Computed values

Compound, System, Functional, Remark, Result
beta-Si3N4 (10-10) (clean surface), "surface N atom (bonded to H and 2 Si; 0.1 Å below the adsorbate-free surface's top heavy atom) beside reacted HF (split into F (on Si) and H (on N)), at a coverage of 0.76/nm²", HSE06 ΔSCF on r²SCAN+rVV10 geometries, "its lab check passed, but had no case like this; other products may be lower", "core-level N 1s binding energy (from the vacuum level of the adsorbate-free surface, calibrated to one measured line) 403.45 eV; core-level N 1s binding-energy shift (relative to the substrate's own line) -0.14 eV"
OH-terminated α-cristobalite SiO2(101) bearing 4.9 single Si–OH groups per square nanometer, "N atom (in Cl2H2HfN; bonded to 2 H and Hf; accepting an H bond from O) of the adsorbed product of the step O-HfCl3* + NH3 → O-HfCl2(NH2)* + HCl (earlier: HfCl4 binds at O-H and loses Cl as HCl), at a coverage of 0.61/nm²", r²SCAN ΔSCF on r²SCAN+rVV10 geometries, "its lab check passed, but had no case like this; the product may have lower forms", "core-level N 1s binding energy (from the vacuum level of the adsorbate-free surface, calibrated to one measured line) 403.90 eV"
"NH2/H-terminated AlN(10-10) (one NH2 on each top-layer Al, one H on each top-layer N)", "surface N atom (bonded to 3 Al, and to Al of the adsorbate; 1.8 Å below the adsorbate-free surface's top heavy atom) beside the adsorbed product of the step N-H* + AlBr3 → N-AlBr2* + HBr, at a coverage of 1.08/nm²", PBEsol ΔSCF on r²SCAN+rVV10 geometries, "its lab check passed, but had no case like this; the product may have lower forms", "core-level N 1s binding energy (from the vacuum level of the adsorbate-free surface, calibrated to one measured line) 400.85 eV; core-level N 1s binding-energy shift (relative to the substrate's own line) -0.09 eV"
hydroxylated (-111) surface of monoclinic HfO2 with 2.3 terminal and 2.3 bridging OH groups per nm², "N atom (bonded to H, C and N; donating an H bond to O) of intact adsorbed 1,2,4-triazole, at a coverage of 0.76/nm²", PBEsol ΔSCF on r²SCAN+rVV10 geometries, "its lab check passed, but had no case like this", "core-level N 1s binding energy (from the vacuum level of the adsorbate-free surface, calibrated to one measured line) 406.53 eV"
bare Ir(111), "N atom (in C6H18N3Si; bonded to 2 C and Si, and to Ir of the surface; one of 2 alike) of reacted SiH(NMe2)3 (split into C6H18N3Si (on Ir) and H (on Ir)), coverage 0.98 per nm²", PBEsol ΔSCF on r²SCAN+rVV10 geometries, "its lab check passed, but had no case like this; other products may be lower", "core-level N 1s binding energy (from the Fermi level, calibrated to one measured line) 399.27 eV"
bare non-crystalline InGaZnO4, "N atom (in C2H6N; bonded to 2 C, and to Ga of the surface) of reacted Ti(NMe2)4 (split into C6H18N3Ti (on O and Zn) and C2H6N (on Ga)), at a coverage of 0.86/nm²", PBEsol ΔSCF on r²SCAN+rVV10 geometries, "its lab check passed, but had no case like this; one small patch, and a learned potential made the glass; other products may be lower", "core-level N 1s binding energy (from the vacuum level of the adsorbate-free surface, calibrated to one measured line) 403.78 eV"